Simulation summary

transition-state theory on RPBE//r²SCAN+rVV10 gives the reaction O-Ru(C5H5)* + O3 → O-Ru(C5H5O3)* (oxidant's insertion; following O-H* + RuCp2 → O-Ru(C5H5)* + CpH; the grafted Ru is bonded to one O and one OH of the surface) on hydroxylated (101) surface of α-cristobalite SiO2, 4.9 OH nm⁻², all single silanols (1.63 nm² cell) (remark: not checked against measurements; a barrierless path may exist; a spin crossing wasn't calculated; its electronic state is in doubt; one determinant describes ozone poorly) a lg(r/s⁻¹) per free surface site, gas → TS, 1 Torr, 200 °C of -3.2, a lg(r/s⁻¹) per free surface site, gas → TS, 1 Torr, 300 °C of -2.2 and a lg(r/s⁻¹) per free surface site, gas → TS, 1 Torr, 400 °C of -1.6.